Sr<sub>3</sub>Cu<sub>2</sub>(CN<sub>2</sub>)N<sub>2</sub> in P-4m2, temperature: 300 by Boltzmann equation in PET-MAD, on a structure that the potential relaxed and DFT didn't -> MLIP-BTE fraction of phonon thermal conductivity arising from intermode tunneling at 300 K 12 %, MLIP-BTE ratio of four-phonon to total scattering for heat-conducting modes at T = 300 K 29 %, thermal-conductivity-weighted median phonon mean free path at 300 K from the BTE with a machine-learning interatomic potential 7.1 nm
Cs<sub>3</sub>VS<sub>4</sub> in Pnma by r2SCAN+rVV10 -> calculated Kane energy at the minimum direct band gap 0.00 eV
TlLaCd<sub>2</sub>Se<sub>4</sub> in P-3m1 by r2SCAN+rVV10 -> largest principal effective mass of holes 0.89 mₑ, VB1–VB2 splitting at the VBM 0.70 eV, closest approach in energy of the next band to the lowest conduction band in the vicinity of the CBM 1.53 eV, minimum energy spacing between the highest and second-highest valence bands near the band edge 0.45 eV, abs(E<sub>c</sub>↑ − E<sub>c</sub>↓) 0.00 eV, absolute VBM offset between spin channels 0.00 eV
KMgN in P4/nmm by HSE06 -> calculated energy gap 2.35 eV
NiIrZn<sub>2</sub> in Fm-3m, compare: structure by PBEsol -> DFT energy gap at the PBEsol level 0.00 eV
RaPoO3 in R3c by r2SCAN+rVV10 -> magnetization M 0.00 μB/atom
TeI<sub>4</sub> in I4/mmm by HSE06 -> calculated energy gap 0.00 eV
BaCN2 in Pnnm by r²SCAN -> magnetization M 0.00 μB/atom
CuF<sub>3</sub> in R-3c by PBEsol, Reuss's bound at 300 K -> PBEsol Reuss bulk modulus K<sub>R</sub> at 300 K 33.1 GPa
LiC<sub>2</sub>O<sub>2</sub> in C2/m by r²SCAN -> magnetization M 0.00 μB/atom
WOsAl in P4/nmm by r²SCAN -> cell volume per atom 14.6 Å³/atom
LuGaSiO5 in Pbam by r²SCAN -> magnetization M 0.00 μB/atom
Sr<sub>2</sub>PdH<sub>4</sub> in I4/mmm by r²SCAN -> calculated minimum vertical gap between the valence and conduction bands 1.49 eV
Tl<sub>3</sub>Cu<sub>2</sub>Se<sub>3</sub> in P4mm by r²SCAN -> formation energy per atom -0.32 eV per atom
zinc-blende CuCl by r²SCAN -> density 4.28 g cm⁻³, decomposition energy (negative if stable) 53 meV per atom, cohesive energy E<sub>c</sub> 3.15 eV per atom; vs experimental value: density = 4.137 g/cm³ (zincblende, 298 K), cohesive energy = 596 kJ/mol (heats of formation)
B2 NiAl in Pm-3m by PBEsol -> resistivity of a square wire of width 8 nm at 300 K 15.2 μΩ-cm, weight resistivity due to phonon scattering (T = 300 K) 33.6 μΩ cm g/cm³
TlCuMnS2 in I-4m2 by r2SCAN, averaged at 300 K -> average effective mass of holes 1.63 mₑ
Zr<sub>3</sub>Ti<sub>3</sub>PtBi<sub>2</sub> in P-62m by PBEsol -> density 9.40 g cm⁻³, N(E<sub>F</sub>) 0.88 per eV per atom
BaSrNH in R3m by r²SCAN -> cell volume per atom 21.8 Å³/atom
TiNb2Ge2 in P4/mbm, element: Ge by a learned potential, harmonic, on a structure that the potential relaxed and DFT didn't -> frequency of the softest zone-centre optic mode with a machine-learning interatomic potential (negative when imaginary) 116 1/cm, MLIP highest zone-center phonon frequency without the non-analytical correction 328 1/cm, lowest vibrational wavenumber among modes that double the unit cell (machine-learned force field, negative when imaginary) 85 1/cm, imaginary soft-mode frequency from an ML potential (most negative value, 0 if none) 0 1/cm, highest phonon wavenumber calculated with a machine-learning force field 328 1/cm, ⟨ω<sub>ph</sub>⟩ (ML potential) 210 1/cm
Na2PbSnF6 in R3 by r²SCAN -> highest piezoelectric coupling k² for thickness-shear vibration 68.1 %
ThB<sub>2</sub> in P6/mmm by r²SCAN -> phonon-limited resistivity at 300 K along the most conductive direction (r2SCAN) 12.66 μΩ-cm, resistivity anisotropy ρ<sub>max</sub>/ρ<sub>min</sub> (r2SCAN) 1.16, ρ<sub>ph</sub>(77 K) from Ziman's formula with r2SCAN 1.42 μΩ-cm, r2SCAN phonon-limited TCR at 300 K 0.46 % per K, electron transport lifetime τ<sub>tr</sub> at 300 K (Drude model, r2SCAN) 17.4 fs, r2SCAN plasma frequency 4.49 eV
Be<sub>2</sub>VO<sub>3</sub>F<sub>3</sub> in C2 by r2SCAN, of the electrons alone, at long wavelengths -> n 1.610, linear birefringence 0.076
KOH in Cmc2<sub>1</sub> by G₀W₀@r2SCAN -> calculated smallest direct gap from G0W0 with spin-orbit coupling 7.30 eV, calculated G₀W₀+SOC gap difference E<sub>g</sub>(direct) − E<sub>g</sub>(fundamental) 0.03 eV
CsLaZr<sub>2</sub>O<sub>6</sub> in Pmc2<sub>1</sub> by PBEsol -> cell volume per atom 14.3 Å³/atom
TlPb<sub>3</sub>Se<sub>3</sub>F in P3m1 by rev-vdW-DF2 -> magnetization M 0.00 μB/atom
SrCd2SbP in P21/m by r2SCAN+rVV10, averaged at 300 K -> average effective mass of holes 0.22 mₑ
Na<sub>2</sub>SnS<sub>3</sub> in C2/c by r²SCAN -> formation energy per atom -1.03 eV per atom
Cs<sub>2</sub>HgO<sub>2</sub> in I4/mmm, carriers: electrons by PBEsol, with HSE06's band energies -> best-axis electron mobility from a full-matrix-element calculation 10 cm² V⁻¹ s⁻¹, basal-plane electron mobility (tetragonal, trigonal or hexagonal crystal) 5 cm² V⁻¹ s⁻¹, electron mobility along [001] (tetragonal) or [0001] (trigonal or hexagonal) 10 cm² V⁻¹ s⁻¹, electron weighted mobility μ<sub>w</sub> (mobility × DOS mass^(3/2)) 32 cm² V⁻¹ s⁻¹, τ<sub>m</sub> (electrons) 4 fs, magnitude of the Seebeck coefficient at an electron concentration of 10¹⁸ cm⁻³ in that model 590 μV/K
MgNiH<sub>3</sub> in Pm-3m by PBEsol -> e-ph-limited resistivity at 300 K, minimised over current direction 9.73 μΩ-cm, resistivity anisotropy ρ<sub>max</sub>/ρ<sub>min</sub> 1.00, resistivity of a square wire of width 8 nm at 300 K 14.9 μΩ-cm, weight resistivity due to phonon scattering (T = 300 K) 38.2 μΩ cm g/cm³
ThAsN in P4/nmm by r2SCAN+rVV10 -> cell volume per atom 20.9 Å³/atom
Ba<sub>2</sub>TiSnO<sub>6</sub> in Fm-3m, temperature: 600, bands: hse06, carriers: electrons, doping: 21 by strained cells' stresses (r2SCAN) -> longitudinal (P-wave) modulus fed into AMSET 313 GPa